We ran HSE06 on the (11-20) surface of SrZn3 in R-3m (4.3 Å film) and found that its electronic density of states near the Fermi level (within about 0.2 eV) is 0.698 states/eV per atom.

We ran PBEsol on ordered Hg0.4Zn0.6S in Imm2 and found that its directional harmonic mean hole mass ⟨1/mh*⟩⁻¹ is 0.673 m_0, its shear modulus (VRH average) is 25.28 GPa, its E_VRH is 67.67 GPa, its Hill-averaged Poisson ratio is 0.338 and its longitudinal sound speed in the polycrystalline material is 4.197 km s⁻¹.

When Br substituting for O in alpha-Ga2O3 in R-3c (1 in 24) is calculated with LDA (remark: doubtful: it includes the strain energy of another functional's geometry), the energy of substitution is 7.20 eV.

When a neutral Ni vacancy in MgScPdNi in F-43m (32-atom cell, from the pure elements) is calculated with LDA (remark: doubtful: it includes the strain energy of another functional's geometry), the energy of formation is 0.77 eV.

When the point defect v_Te⁰ (site 1 of 7) in ordered ZnSe0.125Te0.875 in P3m1 (pure-element reservoirs, 48-atom supercell) is calculated with PET-OMat-S (machine-learned potential), the energy of formation is 3.14 eV.

We ran r2SCAN on ScAu3(100) in Pmmn (7.2-Å-thick slab) and found that its workfunction is 4.41 eV.

When the point defect Co_Rh in WRh3 in P63/mmc (1 out of 18) is calculated with PBEsol, the electronic density of states near the Fermi level (within about 0.4 eV) is 0.713 states/eV per atom and the DOS spin polarization near EF is 0.01 %.

When the point defect v_In⁰ in In2Se in P63/mmc (24-atom simulation cell, In-rich chemical potentials) is calculated with r2SCAN, the energy of formation is -0.19 eV.

We ran r2SCAN on β-Nb2C(11-20) (10.8-Å-thick slab) and found that its avg. NN distance rNN is 2.144 Å, its slab thickness d between the centres of the outermost atoms is 9.584 Å and its shortest interatomic distance is 2.037 Å.

We ran rev-vdW-DF2 on MgHg2S3(100) in Cmc21 (18.4-Å-thick slab) (remark: doubtful: it includes the strain energy of another functional's geometry) and found that its surface energy σ is 0.31 J/m^2.

We ran HSE06 on Ca6SbP5 in P31m and found that its onset energy of strong light absorption (abs. coeff. 10/μm) is 2.398 eV, its reflectivity at 589 nm is 29.89 %, its RI at 193 nm is 1.372 and its extinction coefficient κ (λ = 193 nm) is 1.922.

We ran r2SCAN on Ca8Zn3CdSi4 in Pm-3m and found that its alloy formation enthalpy from the Fm-3m parent compounds Ca2ZnSi and Ca2CdSi is 0.751 meV atom⁻¹.

When Pd6AuIn8 in R-3 is calculated with PBEsol, the electronic density of states near the Fermi level (within about 0.4 eV) is 0.362 states/eV per atom.

When the point defect Te_Sb (site 3 of 3) in Ga6PAs2Sb3 in P1 (1 out of 6) is calculated with HSE06, the calculated largest Eg near the Fermi energy is 0.383 eV and the calculated energy gap between occupied and unoccupied states is 0.000 eV.

We ran LDA on the point defect Sc_Ca (9-fold site) in Ca3Mg2Cu2As4 in P-3m1 (1 out of 9) (remark: doubtful: the moment doesn't fit the electron count, so bands are partly filled on this k-mesh) and found that its net spin magnetisation per cell is 0.573 μ_B and its largest single-site spin moment (m_max) is 0.320 μ_B.

When Ga4BP5(11-20) in R3m (5.6-Å-thick slab) is calculated with rMS-RPBEl (remark: doubtful: it includes the strain energy of another functional's geometry), the surface energy σ is 0.58 J/m^2.